[SOGGA] Sc3Zn4Si2 (No. 189), (10-10) slab, 16.7 Å film: workfunction = 3.35 eV
[rVV10] 3R-MoS2, Si incorporated on the Mo sublattice, 1 in 12: substitutional energy = 4.04 eV
[r²SCAN] LuRhSn (No. 189): density of states within about 0.2 eV of the Fermi energy = 0.541 states/eV per atom
[DFT-LDA] NaMg2AlS4 (No. 121): calculated band gap E_g = 3.13 eV
[r2SCAN+rVV10] TaMoS3Se (No. 156): density of states within about 0.4 eV of the Fermi energy = 0.341 states/eV per atom
[optPBE-vdW] SiSbTe3 (No. 148): B_0 = 20 GPa
[HSE] LiYPo2 (R-3m), neutral Y vacancy, 28-atom cell: calculated maximum bandgap in the neighbourhood of the Fermi energy = 1.243 eV, calculated E_gap (HOMO-LUMO) = 0.000 eV, largest single-site spin moment (m_max) = 0.101 μB
[BEEF-vdW] Pd4Cu3Sn2 (No. 12), neutral Sn vacancy defect, 36-atom cell: density of states within about 0.4 eV of the Fermi energy = 0.337 states/eV per atom
[r²SCAN] PtNiAgAl3 (P3m1), (11-20) surface, 7.2 Å film: surface energy per unit area = 1.26 J m-2
[r2SCAN+D3(BJ)-ATM] ZrTiAg (No. 129), (101) slab, 9.7 Å film: surface energy per unit area = 2.08 J m-2
[MVS] HfMnSi (No. 62): density of states within about 0.4 eV of the Fermi energy = 0.500 states/eV per atom, DOS spin polarization near E_F = -37.40 %, largest single-site spin moment (m_max) = 3.032 μB
[GGA-PBEsol] BaAuGa2, film, in (001) orientation,, about 14 Å thick (on the ordered crystal's own axes): workfunction = 3.31 eV